Computed values

[r²SCAN+rVV10] BiInS3 in P21/m, No. 11, (100) surface, S-terminated, with InS beneath, from the bulk band edges: CBM depth below vacuum = 4.68 eV
[r²SCAN] Ca2ZrS4 in Pbam, No. 55, (111) surface, terminated by 2 S, with Ca beneath, from the bulk band edges: CBM depth below vacuum = 3.89 eV